LAK + defect scattering theory predicts that a defect pair of an Al monovacancy and C at an interstitial site in Al3Y intermetallic (P63/mmc) (remark: not checked against measurements; probably only metastable against splitting into two defects; another form has nearly the same energy) has an orientationally averaged specific residual resistivity (dilute limit) of 34.8 μΩ cm per at.%.
PBEsol on HSE06 geometries gives a Rh-for-In substitution in bixbyite In2O3 (charge +2, spin 1, on the In site with 6 O at a mean 2.18 Å, about Ci symmetry, nucleus: In with 6 O at 2.10 to 2.39 Å, 3.37 Å from the atom with the most spin, mean of 2 alike) (remark: the isotropic part lacks core polarization) a ¹¹⁵In isotropic hyperfine constant of 24.3 MHz and a ¹¹⁵In dipolar hyperfine coupling T (A∥ = A_iso + 2T) of 3.48 MHz.
r2SCAN+rVV10//rev-vdW-DF2 predicts that the reaction Si2Cl6* → 2 SiCl3* on Ni-terminated δ-Ni2Si(100) (axes b < a < c) precovered with 1.9 PF3 per nm² (1.05 nm² cell) (remark: not checked against measurements) has a reaction energy with each species adsorbed separately of -2.26 eV.
PBEsol on rescaled r2SCAN geometries gives an extra O atom in amorphous WN (in one cell, at the most stable site, with nearby atoms W 1.96, W 1.99, W 2.02 Å away, without zero-point energy) (remark: not checked against measurements; a most stable site has a host atom moved to another place, and a lower one may have been missed; a learned potential made the glass) a solution energy per atom at the most stable site relative to triplet O2 gas of -3.05 eV.
DFT (r2SCAN) gives a defect pair of a C-for-N substitution and an Al-for-Si substitution in sinoite (Si2N2O) (in the q = 0 charge state) (remark: such values missed their lab check) an initial-state Si 2p core-level shift ΔE_B with respect to the perfect crystal for the atom at 3.0 Å from the defect centre of -0.25 eV, an initial-state O 1s core-level shift ΔE_B with respect to the perfect crystal for the atom at 3.1 Å from the defect centre of 0.38 eV, an initial-state N 1s core-level shift ΔE_B with respect to the perfect crystal for the atom at 3.1 Å from the defect centre of 0.17 eV, an initial-state O 1s core-level shift ΔE_B with respect to the perfect crystal for the atom at 3.3 Å from the defect centre of 0.42 eV, a silicon 2p initial-state core-level shift (CLS) in binding energy with respect to the pristine crystal, for the one atom with the lower value among 2 inequivalent types 3.5 Å from the center of the defect of -0.50 eV and an initial-state Si 2p core-level binding energy shift relative to the pristine crystal for an atom 3.5 Å from the defect center (higher value of 2 inequivalent site types at that distance) of -0.42 eV.
DD-PBE0 on HSE06 geometries gives a Rh-for-Zr substitution in monoclinic ZrO2 (P21/c) (charge -2, spin 1/2, about C1 symmetry, nucleus: O with 2 Zr at 2.00 to 2.11 Å and 1 Rh at 2.15 Å, 2.15 Å from the atom with the most spin) (remark: this charge is never the stable one) an isotropic ¹⁷O HFCC of -25.1 MHz, a uniaxial hyperfine constant b of the oxygen-17 nucleus (A∥ = a + 2b) of -2.67 MHz, a nuclear quadrupole coupling constant of ¹⁷O of -2.98 MHz and a ∫(ρ↑ − ρ↓) dV over the atom's Voronoi cell of 0.018 electrons.
rev-vdW-DF2 gives HCl on Si-terminated tetragonal WSi2(112) with 14.5 preadsorbed O atoms per nm² (slab cell with a surface area of 1.24 nm²) (remark: the surface itself rearranges; an adsorbed state may be short-lived; only a state on top of the layer, and a chemisorbed one may have been missed; the layer has a lower arrangement that the search missed; may include a further rebuilding of the surface) an adsorbate net charge from Bader charge analysis of 0.00 e, a change in surface work function after adsorption of 0.15 eV and a harmonic ν_max of the adsorbate of 2729 cm-1.
r2SCAN+rVV10 predicts that the etch step *GaCl2 + *N + HF(g) + HF(g) → *GaCl2-F + *N-H + HF(g), where F is shared with Ga and Ga (HF splitting its H-F bond over GaCl2 and N, with a second HF as the proton's relay) on GaN(0001) with 3 Cl per 4 outermost Ga atoms (1.05 nm² slab cell) (remark: not checked against measurements; the polar slab has an unscreened field) has a joint adsorption energy of both molecules prior to reaction, with negative values for bound states of -1.21 eV.
r2SCAN+rVV10 gives HfO2:La (Pca2₁, La on 6.25% of cation sites, 1.56% of O sites vacant for charge balance), dopants filling adjacent (010) cation planes in turn (variable-cell relaxation to zero stress, Hf30La2O63 supercell) a ⟨ε^S⟩, static relative permittivity of 22.5, a low-frequency dielectric constant along [100], the long axis, at constant strain of 20.0, a static dielectric tensor component ε_22 at constant strain of 23.7 and a static dielectric tensor component ε_33 at fixed strain, with 3 along the polar axis c of 23.8.
r2SCAN+rVV10 gives rock salt-type AlN:In,Y (4.17% In, 4.17% Y, relative to all cations) (fully relaxed Al44In2Y2N48 supercell, one special quasi-random structure) an average effective coordination number of Al of 5.9, an average bond distance of Al to its bonded neighbors of 2.037 Å, an average effective coordination number of Y of 6.0, an average bond distance of Y to its bonded neighbors of 2.224 Å, an average effective coordination number of In of 6.0 and an average bond distance of In to its bonded neighbors of 2.184 Å.
RPBE//r2SCAN+rVV10 gives the etch step (*Si)SiCl3 + H(g) → *Si• + SiHCl3(g) (H• breaking the last Si-Si back bond; once the site has reacted with 2 Cl2) on Cl-terminated Si0.5Ge0.5(100)-(2×1) surface with one Cl per dimer atom (Si site starting with three Si–Cl bonds (2.05, 2.06, 2.06 Å) and one Si–Si bond (2.46 Å), 1.22 nm² periodic cell) (remark: not checked against measurements; includes the strain of a crowded layer; one random arrangement of the alloy) a ΔE_ads before reaction (negative if bound) of 0.07 eV, an energy of reaction between the separated reactants and the separated products of -4.89 eV, a reaction energy from the separated reactants to the adsorbed products, before desorption of -4.69 eV and an energy of the desorbed gaseous product relative to its adsorbed state of -0.20 eV.
DFT (r2SCAN) predicts that diffusion of the interstitial B in bulk θ-CuAl2 (remark: this method missed its lab check) has an E_mig of 0.28 eV.
DFT (r2SCAN) gives an O atom (bonded to 3 Ga; 2.53 Å from the defect) at interstitial H (charge -1; as a hydroxyl; nearest metals Ga at 2.4 Å, Ga at 2.4 Å, Ga at 2.7 Å, Zn at 2.8 Å and Ga at 3.1 Å) in a-Ga-Zn-O (cation ratio Ga:Zn = 2:1) (remark: not checked against measurements; a learned potential made the glass; metals trap two of the electrons; includes a lasting rearrangement of the glass; without the cell's charged background, about 0.2 eV higher per unit of positive charge; with the core hole its sign may differ) an initial-state oxygen 1s core-electron binding energy minus its mean value in the film without defects of 0.19 eV and an initial-state O 1s core-level binding energy shift relative to the same atom in the defect-free structure of 0.12 eV.
r2SCAN+rVV10 on rev-vdW-DF2 geometries gives an ordered monolayer of the aminosilane C12H29NSi (O-H* + R-SiMe2(NMe2) → O-SiMe2R* + HNMe2, R = octyl) on Si(111), with one OH on each top Si atom (remark: not checked against measurements; a small difference, which magnifies errors; at one density or more, includes a rearrangement of the surface) a grafting energy per additional molecule between grafting densities of 2.61 and 3.13 nm⁻² (negative = favourable) of 0.7 eV.
r2SCAN on r2SCAN+rVV10 geometries predicts that one N2 molecule in MgSiO3 glass (min.-energy site, 1 cell, d(center–nearest atom) = 2.6 Å in pristine glass, min. contact d(N···Mg) = 2.19 Å) (remark: not checked against measurements; a learned potential made the glass; bonds of the glass change) has a dissolution energy (referenced to the free gas, negative if favorable) of 0.56 eV.
hybrid DFT (HSE06) predicts that V_Ga + 2 H near the Al2O3/GaN(0001) interface (at a depth of 3.4 Å in GaN, measured from interface 1 between its Ga face (0001) and Al2O3) (remark: one site in one model; this method missed its lab check) has an a_iso (14N, atom with the most spin, q = +4) of 14.7 MHz.
ωB97M-V//r2SCAN+rVV10 gives the etch step HF(g) → F (on 1 Ti) + H (on 1 O), with the surface's Ti-F formed (HF splitting its H-F bond, starting over Ti and O) on fluorinated TiO2 anatase (001) with on-top F at 4.7 per nm² (1.28 nm² slab cell) (remark: not checked against measurements; other bonds change too) a ΔE_rxn for the same dissociation from isolated reactants to the lowest-energy product located (not necessarily the bonding shown in the equation) of -1.00 eV.
rev-vdW-DF2 predicts that the transition state for diffusion of Cl into the Si/Ti-terminated C54-TiSi2(131) surface (axes a < b < c, 1.4 Cl atoms/nm², between its most stable site on the surface and that 2.15 to 4.3 Å deep) (remark: the saddle leads to a state with a displaced host atom) has a maximum relaxation distance of any host atom of 1.63 Å and an energy penalty for host lattice deformation of 4.34 eV.
r2SCAN on r2SCAN+rVV10 geometries predicts that a surface W atom (bonded to 10 W, and to Hf of the adsorbate; level with the adsorbate-free surface's top heavy atom; one of 2 alike) beside intact adsorbed HfCp(NMe2)3 on pristine tungsten (110) substrate (coverage 0.88 × 10¹⁴ cm⁻²) (remark: partly dissociated, with a bond stretched by over 18%) has a Bader charge on W in the ground state of -0.23 e and a Bader charge of W with the core hole (hole charge included) of -0.83 e.
hybrid DFT (HSE06) predicts that a defect pair of H at an interstitial site and an In-for-Zn substitution in zincite (ZnO) (total magnetization (μB): 1 for q = +1, 0 for q = 0, metastable minimum for q = 0) (remark: one charge is never the lowest (negative U); the pair isn't bound at some charges; such values missed their lab check) has a relaxation energy in charge state +1, from the equilibrium geometry of charge state 0 of 0.70 eV, a Huang–Rhys factor in charge state +1, starting from the geometry of charge state 0 of 25, an effective phonon frequency ħΩ for charge state +1 in the +1/0 configuration coordinate diagram of 22 meV, a relaxation energy in charge state 0, from the equilibrium geometry of charge state +1 of 0.49 eV, a Huang–Rhys factor in charge state 0, starting from the geometry of charge state +1 of 15 and an effective phonon frequency ħΩ for charge state 0 in the +1/0 configuration coordinate diagram of 23 meV.
RPBE//r2SCAN+rVV10 predicts that the ligand transfer F* + GaCl3 → Cl* + GaFCl2, which hands Cl to a top Si atom (originally bonded to 3 O and 1 F) on α-cristobalite SiO2(101), θ(F) = 4.9 nm⁻² (1.63 nm² slab cell) (remark: r2SCAN+rVV10 missed its lab check on barriers; a higher saddle may lie on the way) has an intrinsic barrier from the adsorbed state of 1.32 eV, an energy of the TS referenced to the separated reactants of 1.50 eV, an energy barrier of the back reaction from the adsorbed products of 0.50 eV and an overall energy barrier, desorption included (largest energy rise from any state to any later state) of 1.50 eV.
optB86b-vdW on r2SCAN geometries predicts that In on Si's site in MoSi2 (I4/mmm) (remark: not checked against measurements; may not be converged with the cell's size) has a heat of solution of indium (references: bulk In and bulk Si) of 2.19 eV.
HSE06 at r2SCAN's lattice predicts that N on O's site next to a vacancy of O in rutile GeO2 (P42/mnm) (charge +4, C1 but nearly Cs symmetry, local vibrational mode: the highest of 2, mainly a stretch of O-N) (remark: its lab check passed, but had no case like this) has a mode frequency (harmonic) of 1365 cm-1.
LAK on r2SCAN geometries gives an O atom (bonded to 2 In and 1 Ga; to 4 In without the defect; 3.33 Å from the defect) at interstitial H (charge -1; as a hydroxyl; nearest metals Ga at 2.4 Å, In at 2.5 Å, In at 2.6 Å, Ga at 2.6 Å and Ga at 2.8 Å) in a-In-Ga-O (cation ratio In:Ga = 1:1) (remark: such values missed their lab check; a learned potential made the glass; it may ionize in a larger cell; metals trap two of the electrons, and in HSE06 such forms are almost never as stable as charge +1; includes a lasting rearrangement of the glass) a ¹⁷O QCC (C_Q) of 5.50 MHz.
rev-vdW-DF2 gives CH3CH2I adsorbed on Mo(110) precovered with 4.5 N(CH3)2 per nm² (1.12 nm² cell) (remark: the program warned about an electronic state; the layer rearranges into a higher form than its reference, and a lower one may exist) a nearest-neighbour I_ads–Mo_surf distance of 2.75 Å, a maximum C–H bond distance in the adsorbate of 1.10 Å, a length of the C–C bond in the adsorbed state of 1.51 Å and a r(C–I) within the adsorbate of 2.33 Å.
r2SCAN+rVV10 gives Y replacing Ga at the 180° (11-20) DW in wurtzite-phase GaN (defect in the 0 charge state, armchair inversion domain wall, 1 defect/114 Å² of wall) a shortest bond length of Y at its most favourable position at the domain wall of 2.15 Å, a Bader atomic charge of Y in the minimum-energy configuration at the domain wall of 2.00 e, a shortest bond distance around Y in the more stable domain of 2.18 Å and a Bader partial charge of the yttrium atom in its preferred domain of 2.00 e.
DFT (r2SCAN) predicts that a Ga monovacancy in zincblende GaP (F-43m) (μ_tot(q = 0) = 3 μB, μ_tot(q = -1) = 2 μB) (remark: the spin is unsure; the carrier changes its orbital on the way; from an extrapolated curve; such barriers missed their lab check, and real ones can be far lower) has a classical e⁻ capture barrier (CCD curve crossing, q_initial = 0) of 1.80 eV and a height of the crossing point above the initial-state minimum in the configuration coordinate diagram, hole capture at q = -1 of 0.03 eV.
r2SCAN+rVV10 predicts that wurtzite-type Al0.67Sc0.33N with zinc substituted on 4.17% and hafnium on 4.17% of the cation sites (cell relaxed to zero stress, single Al28Sc16Hf2Zn2N48 SQS, all units switched together via the layered hexagonal phase) (remark: not checked against measurements) has a polarization switching barrier of 60.3 meV per formula unit, a total energy change on polarization reversal with the dopant configuration frozen of 7.7 meV per formula unit and a spontaneous polarisation along c, taken as half the switched charge of 105.1 μC cm⁻².
PBEsol on HSE06 geometries predicts that Si on Hf's site next to Y on Hf's site in HfSiO4 (I41/amd) (charge 0, spin 1/2, about Cs symmetry, nucleus: Si with 4 O at 1.59 to 1.70 Å, 1.7 Å from the atom with the most spin) (remark: a lower, rearranged state exists; the isotropic part lacks core polarization) has an A_iso(²⁹Si) of 23.9 MHz and an anisotropic HF interaction constant b for ²⁹Si (defined by A∥ = a + 2b) of -0.68 MHz.
r2SCAN ΔSCF on r2SCAN+rVV10 geometries gives a surface Ge atom (bonded to 2 Ge, and to O of the adsorbate; 0.8 Å below the adsorbate-free surface's top heavy atom) beside adsorbed atomic O on bare Ge(100) p(2×2) surface with tilted dimers (coverage 0.78 × 10¹⁴ cm⁻²) (remark: a 3p hole stands in for the 3d one; a bond of the surface opens; less sure, as electrons probably drifted into a level that the hole pulls down) a BE(Ge 3d5/2) relative to E_vac of the surface prior to adsorption (single-line experimental calibration) of 34.45 eV, a germanium 3d5/2 core-electron binding energy shift (ΔCEBE) from the same level in the substrate of 0.65 eV and a ΔBE_final(Ge 3d5/2) vs. substrate peak of -0.03 eV.
harmonic transition-state theory on r2SCAN+rVV10//rev-vdW-DF2 predicts that SiHCl3* → SiCl3* + H* on the Si-terminated CoSi2(111) surface with 6.3 CH2CHCH2/nm² preadsorbed (slab cell with a surface area of 1.12 nm²) (remark: the same calculation in rev-vdW-DF2 missed its lab check on clean surfaces' barriers; the surface itself rearranges; the barrier may be too high, as the path starts above the reactants' lowest state; the layer rearranges into a higher form than its reference, and a lower one may exist; the search may have missed a lower arrangement of the layer; the barrier may be too low, as DFT didn't follow the whole path; may be too fast, as any rise to the separated fragments isn't counted) has a log₁₀ of the forward rate constant k_f (s⁻¹) at 200 °C of -11.4, a log₁₀ of the forward rate constant k_f (s⁻¹) at 300 °C of -7.3 and a log₁₀ of the forward rate constant k_f (s⁻¹) at 400 °C of -4.4.
ωB97X-D3(BJ) gives the gas-phase protolysis SiH2I2 + CH3CH2OH → SiHI2OCH2CH3 + H2 an interatomic distance R(Si-O) of the newly created bond in the first product of 1.62 Å, a first-product Mayer bond order for the newly created Si–O bond of 1.28, a Hirshfeld partial charge on the Si atom of the first product of 0.32 e, an internuclear distance R(H–H) of the bond created in the second product of 0.76 Å and a Mayer bond order of the newly formed hydrogen–hydrogen bond in the second product of 1.00.